Computed values

[r2SCAN] strontium titanium nickel arsenide (SrTiNiAs₂) in I4̄m2, tetragonal: density of electronic states g(E) within roughly 0.4 eV on either side of the Fermi level = 0.354 states/eV per atom
[PBEsol] MoSi₃C₄ in Pmm2, orthorhombic, Pm-ordered: density of electronic states g(E) within roughly 0.4 eV on either side of the Fermi level = 0.322 states/eV per atom, ΔE vs. Pmm2 order = 0.001 meV per atom
[HSE06] TaNiGa intermetallic in Cmcm, orthorhombic: computed band gap = 0.00 eV
[Hartree-Fock] CdGe2Br6 in C2/m: lowest photon energy hν with α ≥ 10 μm⁻¹ = 9.384 eV, reflectance R at λ = 589 nm = 8.585 %, real refractive index (589 nm) = 1.829, k at 589 nm = 0.000, real refractive index (193 nm) = 2.025, k at 193 nm = 0.000
[HSE06] La2NiAlO6 in R-3, spins ferromagnetic: computed band gap = 0.00 eV
[PET-OMat-S (machine-learned potential)] CoNi4Ru3 in Cmm2: formation energy from the elements = 0.11 eV/atom
[r2SCAN] Mn3Co2Ni7 in Pmmm, at 12 GPa: density of electronic states g(E) within roughly 0.4 eV on either side of the Fermi level = 0.750 states/eV per atom, spin polarisation in the vicinity of the Fermi level = -21.82 %, maximum spin magnetic moment on a single atom = 3.371 μB
[GW (G0W0 from r²SCAN)] SrPtO3 in P6322, on the lattice of CaPtO3: computed band gap = 4.27 eV